| Compound | Symmetry | System | Theory | Remark | Principal ²⁹Si hyperfine value (smallest in size) [MHz] | Principal ²⁹Si hyperfine value (middle in size) [MHz] | Principal ²⁹Si hyperfine value (largest in size) [MHz] |
|---|---|---|---|---|---|---|---|
| Si (elemental silicon) | - | Al–Fe defect pair (Al_Si–Fe_i), charge +1, spin 2, about Cs symmetry, nucleus: Si with 4 Si at 2.36 to 2.41 Å and 1 Fe at 2.73 Å, 2.73 Å from the atom with the most spin | DFT-HSE06 | the isotropic part lacks core polarization | -4.18 | -5.27 | -8.68 |
| low quartz (silicon(IV) oxide) | - | Be at the Si position (Be_Si), charge -1, spin 1/2, about C1 symmetry, nucleus: Si with 4 O at 1.61 to 1.63 Å, 3.51 Å from the atom with the most spin | DFT-HSE06 | the isotropic part lacks core polarization | 11.8 | 17.0 | 17.4 |
| 4H-SiC | P63mc | vacancy of Si next to interstitial H, 4H polytype, charge -2, spin 1/2, on the quasi-cubic site of Si, about C1 symmetry, nucleus: Si with 4 C at 1.83 to 1.90 Å, 1.83 Å from the atom with the most spin, the higher in isotropic coupling's size of 2 such | DFT-HSE06 | the isotropic part lacks core polarization | 32.2 | 32.7 | 34.3 |
| beta-Si3N4 | P63/m | P on Si's site, charge -2, spin 1/2, about C1 symmetry, nucleus: Si with 4 N at 1.72 to 1.74 Å, 5.18 Å from the atom with the most spin | DFT-HSE06 | this charge is never the stable one; the isotropic part lacks core polarization | -4.51 | -4.60 | -5.48 |